Compound, Symmetry, Case, experimental value, Method, Result
ordered Hf₀.₂₅Zr₀.₂₅Ti₀.₅O₂, C222, biaxially strained by +4.5% in the (001) plane, -, PET-MAD-S 1.6 (machine-learned potential), average volume per atom 13.2 Å^3/atom
Zn4GeSiO8, I-4, -, -, MACE-MPA-0 (machine-learned potential), enthalpy of formation -1.94 eV/atom
MgPd₃, Cmmm, [001] axis strained uniaxially by -1.2%, -, DFT-PBE, average volume per atom 15.6 Å^3/atom
NaVF₄, P2₁/c, -, -, PBE+U, lattice parameter a 8.091 Å; length of lattice vector b 5.419 Å; c lattice constant 7.687 Å; β angle of the conventional unit cell 101.8 degrees
ordered Mg₀.₃₇₅Zn₀.₆₂₅O, P3m1, biaxially strained by +2% in the (112̄0) plane, -, PBE+D3(BJ), CBM effective mass 0.26 m₀
NbMoCSi, R3m, -, -, DFT-r2SCAN, D(E) averaged from about 0.2 eV below to about 0.2 eV above EF 0.821 states/eV per atom; mean carrier speed at the Fermi energy 3.649 10⁵ m/s
MnFeCo₂Ni₄, Pmm2, biaxially strained by +2.25% in the (001) plane, -, DFT-PBEsol, lattice parameter a 3.555 Å; length of lattice vector b 3.570 Å; c lattice constant 6.815 Å; D_calc 8.898 g cm⁻³; average nearest-neighbor distance ⟨dNN⟩ 2.449 Å; shortest Ni–neighbor distance in the first coordination shell 2.431 Å
Li₃Ag, P6₃/mmc, -, -, PBE+D3(BJ), D(E) averaged from about 0.2 eV below to about 0.2 eV above EF 0.343 states/eV per atom; isotropic shear modulus μ (Hill approximation) 15.83 GPa; Young's modulus E in the Hill approximation 40.51 GPa; stiffness matrix element C11 50.56 GPa; stiffness matrix element C12 23.67 GPa; stiffness matrix element C13 15.55 GPa
Zr₁₀Al₇, P3̄1m, -, -, PET-OMat-S (machine-learned potential), average volume per atom 20.6 Å^3/atom
cubic perovskite calcium titanate, -, -, "CaTiO3 (orthorhombic perovskite, Pnma): smallest direct gap = 3.5 eV (Gamma-Gamma, approximate)", DFT-r2SCAN, calculated direct band gap 2.816 eV
HfGeSi₂O₈, I4̄m2, -, -, DFT (LDA), hole conductivity effective mass (directional harmonic mean) 2.081 m₀
Li2CrOF4, Cmcm, -, -, PBE+U, maximum site-projected spin moment 2.390 μB